Calculated properties

HSEsol predicts that a two-dimensional structure of ordered FeSe<sub>0.5</sub>Te<sub>0.5</sub> (remark: doubtful: this k-mesh is coarse for a metal) has an electron work function of 5.31 eV.
GGA-PBEsol gives a sheet of MoVTe4 an electron work function of 4.94 eV.
GGA-PBE predicts that a two-dimensional structure of MoSnS<sub>4</sub> has an electron work function of 5.76 eV.
MS2 gives a two-dimensional structure of WSSe (remark: doubtful) an electron work function of 4.92 eV.
r²SCAN predicts that a two-dimensional structure of TiSSe has an electron work function of 5.48 eV.
SCAN gives a two-dimensional structure of TaMoS<sub>2</sub>Se<sub>2</sub> an electron work function of 5.20 eV.
GGA-PBE predicts that a sheet of VZrTiS6 has an electron work function of 5.89 eV.
GGA-PBE predicts that a two-dimensional structure of VAsI (remark: doubtful) has an electron work function of 4.46 eV.
GGA-PBE predicts that a two-dimensional structure of chromium ditelluride (+4% uniaxial strain in its plane, at right angles to a shortest lattice vector, other dimensions held) has an electron work function of 5.19 eV.
PW91 gives a two-dimensional structure of Re<sub>2</sub>Se<sub>2</sub>STe (remark: doubtful) an electron work function of 3.93 eV.
r²SCAN predicts that a two-dimensional structure of ZrSnSe<sub>4</sub> has an electron work function of 6.02 eV.
GGA-PBE predicts that a two-dimensional structure of molybdenum(IV) telluride (+0.75% uniaxial strain in its plane, at right angles to a shortest lattice vector) has an electron work function of 4.50 eV.
PW91 predicts that a two-dimensional structure of VSnS<sub>2</sub>Se<sub>2</sub> has an electron work function of 5.74 eV.
GGA-PBEsol gives a two-dimensional structure of CuSnO<sub>2</sub> (-1% uniaxial strain along a shortest lattice vector) (remark: doubtful) an electron work function of 5.15 eV.
LDA gives a two-dimensional structure of Ta<sub>3</sub>SnSe<sub>8</sub> (on the lattice of Ti3SnSe8) an electron work function of 5.12 eV.
GGA-PBEsol predicts that a two-dimensional structure of titanium disulphide (remark: doubtful) has an electron work function of 5.77 eV.
LDA gives a sheet of HfTaS2Te2 (+1% biaxial strain in its plane) an electron work function of 4.77 eV.
GGA-PBEsol predicts that a two-dimensional structure of tantalum disulphide (+1.6% biaxial strain in its plane) has an electron work function of 6.01 eV.
optB86b-vdW predicts that a sheet of WMo2ReTe8 has an electron work function of 4.24 eV.
LDA predicts that a sheet of MnCoSSe (remark: doubtful) has an electron work function of 4.41 eV.
PW91 predicts that a sheet of HfZrVSe6 (+1% biaxial strain in its plane) (remark: doubtful) has an electron work function of 5.52 eV.
GGA-PBEsol predicts that a two-dimensional structure of TaVSe<sub>2</sub>S<sub>2</sub> (on the lattice of TaSnSe2S2) (remark: doubtful) has an electron work function of 5.33 eV.
GGA-PBE gives a two-dimensional structure of CoCrS<sub>2</sub>Br<sub>2</sub> (-1% biaxial strain in its plane) (remark: doubtful) an electron work function of 5.65 eV.
LDA predicts that a sheet of Hf2VS4Se2 has an electron work function of 5.94 eV.